Simulation summary

With GGA-PBEsol, we obtain for a suspended 1.05 nm diameter [0001]-oriented nanowire of Co (space group #194) (33 atoms in one repeat length) (remark: a lower magnetic state may have been missed) a DOS at E_F of 0.833 states/(eV atom). With r²SCAN on PBEsol geometries, we obtain for Cl randomly substituted for N in W2N (space group #141) (6.2 defects per 100 lattice sites, i.e. 19% of the N sublattice) (remark: the lattice partly rebuilt itself on relaxing; a cell changed shape, which a film might not allow; not fully relaxed) a DOS at E_F of 0.46 states/(eV atom). With PBEsol on rescaled r²SCAN geometries, we obtain for a freestanding 0.59 nm thick membrane with (001) surface orientation, made of NbAs (space group #109) (4 atomic layers thick, inequivalent surfaces, Nb-terminated top covered by an ordered chlorine overlayer at 8.3 atoms nm⁻²) a Fermi-level DOS normalized per conductor atom of 0.704 states/(eV atom). With RPBE on rescaled r²SCAN geometries, we obtain for a freestanding 0.66 nm thick membrane with (111) surface orientation, made of Rh (space group #225) (slab of 3 atomic layers, ordered O adlayer (8 atoms/nm²) on the top surface) (remark: functionals differ widely on its moments) a Fermi-level DOS normalized per conductor atom of 1.75 states/(eV atom). With GGA-PBEsol, we obtain for randomly placed Ru vacancies in RuSi (space group Pm-3m) (11.8 per 100 lattice sites, or 24% of the Ru sites) a DOS at E_F of 0.28 states/(eV atom). Calculations on amorphous Mo5Si3 (a-Mo5Si3) (melt-and-quench method) with r²SCAN on PBEsol geometries (remark: a learned potential made the glass) yield a density of states at the Fermi energy N(E_F) of 0.60 states/(eV atom) and an energy above the I4/mcm crystal of 0.325 eV/atom. With PBEsol on rescaled r²SCAN geometries, we obtain for a freestanding 0.67 nm thick membrane with (110) surface orientation, made of Mo (space group #229) (slab of 3 atomic layers, ordered Cl adlayer (7.1 atoms/nm²) on the top surface) a Fermi-level DOS normalized per conductor atom of 1.03 states/(eV atom). Calculations on random vacancies on the Li sublattice of Al3Li (space group #221) (5.8 defects per 100 lattice sites, i.e. 23% of the Li sublattice) with r²SCAN on PBEsol geometries yield a DOS at E_F of 0.32 states/(eV atom). Calculations on a freestanding 1.12 nm thick membrane with (10-10) surface orientation, made of Pd2Si (space group #189) (atomic layers: 14, termination: Pd on Si (both surfaces), as-cut outer layer spacing: 0.34 Å) with r²SCAN yield a DOS at E_F of 0.242 states/(eV atom). With RPBE on rescaled r²SCAN geometries, we obtain for a suspended 1.91 nm diameter [001]-oriented nanowire of CuAl2 (space group #140) (Al64Cu32 per period, 96 atoms in total) a DOS at E_F of 0.422 states/(eV atom). Calculations on anti-site disordering in Al3Sc (space group #221) (degree of long-range order η = 0.00, 1 for perfect order, 0 for a random alloy) with GGA-PBEsol (remark: the lattice partly rebuilt itself on relaxing; a cell changed shape, which a film might not allow) yield a DOS at E_F of 0.56 states/(eV atom) and an energy per atom relative to the perfect crystal of 0.260 eV/atom. With PBEsol on rescaled r²SCAN geometries, we obtain for a suspended 0.97 nm diameter [110]-oriented nanowire of Ir (space group #225) (14 atoms in one repeat length) (remark: functionals differ widely on its moments) a DOS at E_F of 1.73 states/(eV atom). With RPBE on rescaled r²SCAN geometries, we obtain for a suspended 0.48 nm diameter [110]-oriented nanowire of Au (space group #225) (3 atoms in one repeat length) a DOS at E_F of 0.603 states/(eV atom). Calculations on anti-site disordering in Pd2Al3 (space group #164) (degree of long-range order η = 0.00, 1 for perfect order, 0 for a random alloy) with LDA on PBEsol geometries (remark: the lattice partly rebuilt itself on relaxing; a cell changed shape, which a film might not allow; not fully relaxed) yield a DOS at E_F of 0.29 states/(eV atom) and an energy per atom relative to the perfect crystal of 0.236 eV/atom. With r²SCAN, we obtain for a freestanding 0.76 nm thick membrane with (10-10) surface orientation, made of WC (space group #187) (6 atomic planes, top and bottom surfaces differ, upper one terminated by C) (remark: a lower magnetic state may have been missed; magnetic here, unlike the bulk, perhaps spuriously; functionals differ widely on its moments) a DOS at E_F of 0.539 states/(eV atom). Calculations on a freestanding 1.17 nm thick membrane with (10-10) surface orientation, made of Ru (space group #194) (10-atomic-layer slab, Ru-terminated on both sides with an unrelaxed first interlayer spacing of 0.78 Å) with r²SCAN (remark: magnetic here, unlike the bulk, perhaps spuriously; functionals differ widely on its moments) yield a DOS at E_F of 0.943 states/(eV atom).